Simulation summary

Task: estimate the binary-encounter-Bethe (BEB) theory on Hartree-Fock orbitals with an ωB97M-V threshold result for gaseous NbF4(NCO) (name: tetrafluoro(isocyanato)niobium) (remark: not checked against measurements; Hartree-Fock's electronic state may differ from DFT's).
Answer: maximum total ionisation cross section by electron impact 10.4 Å² and energy of the electron-impact ionisation cross-section maximum 116 eV

Q: What does binary-encounter-Bethe (BEB) theory on Hartree-Fock orbitals with an ωB97M-V threshold give for gaseous CH2CHO (name: vinoxy radical)?
A: The maximum total ionisation cross section by electron impact is 5.67 Å².

Q: What does binary-encounter-Bethe (BEB) theory on Hartree-Fock orbitals with an ωB97M-V threshold give for gaseous NHiPr (name: isopropylaminyl radical) (remark: its ionization threshold is unsure)?
A: The maximum total ionisation cross section by electron impact is 9.87 Å².

Q: What does binary-encounter-Bethe (BEB) theory on Hartree-Fock orbitals with an ωB97M-V threshold give for gaseous Ti(NH2)2(NMe2) (name: diamido(dimethylamido)titanium) (remark: not checked against measurements; Hartree-Fock's electronic state may differ from DFT's)?
A: The maximum total ionisation cross section by electron impact is 16.9 Å² and the energy of the electron-impact ionisation cross-section maximum is 76 eV.

Q: What does binary-encounter-Bethe (BEB) theory on Hartree-Fock orbitals with an ωB97M-V threshold give for gaseous GeF2(NH2)2 (name: diaminodifluorogermane) (remark: not checked against measurements)?
A: The maximum total ionisation cross section by electron impact is 8.95 Å² and the energy of the electron-impact ionisation cross-section maximum is 95 eV.

Q: What does binary-encounter-Bethe (BEB) theory on Hartree-Fock orbitals with an ωB97M-V threshold give for gaseous SnClBr (name: bromochlorotin) (remark: not checked against measurements)?
A: The maximum total ionisation cross section by electron impact is 11.2 Å² and the energy of the electron-impact ionisation cross-section maximum is 60 eV.

Task: estimate the binary-encounter-Bethe (BEB) theory on Hartree-Fock orbitals with an ωB97M-V threshold result for gaseous ZrCp(OH)2 (name: (cyclopentadienyl)dihydroxozirconium) (remark: not checked against measurements; Hartree-Fock's electronic state may differ from DFT's).
Answer: maximum total ionisation cross section by electron impact 18.9 Å² and energy of the electron-impact ionisation cross-section maximum 77 eV

Q: What does binary-encounter-Bethe (BEB) theory on Hartree-Fock orbitals with an ωB97M-V threshold give for gaseous Ru(CO)3(thf) (name: tricarbonyl(tetrahydrofuran)ruthenium) (remark: not checked against measurements; Hartree-Fock's electronic state may differ from DFT's)?
A: The maximum total ionisation cross section by electron impact is 24.3 Å² and the energy of the electron-impact ionisation cross-section maximum is 86 eV.